DFT results

crystal	system	theory	remark	stable charge state with the Fermi level at the VBM of monolayer MoS2 [e]	energetically favored charge state for a Fermi energy at the bottom of the conduction band of single-layer MoS2 [e]
S_O defect near the amorphous HfO2/1L MoS2 interface	1.2 Å deep in the a-HfO2 layer measured from interface 1, bonded to 3 Hf	TASK	one site in one model; shallow levels aren't counted; includes a wider rearrangement of the stack; a more oxidized form may be more stable; a charge that is stable in HSE06 wasn't tried in r2SCAN	6	0.00